According to PET-MAD, on structures that it relaxed and DFT didn't, a (10-11)-oriented surface of LiPd (space group P-6m2) (remark: on the Li side of (10−11), next to Pd) has a co-adsorption energy of neighbouring H2 fragments from a machine-learning interatomic potential at its own optimised geometries of -1.68 eV.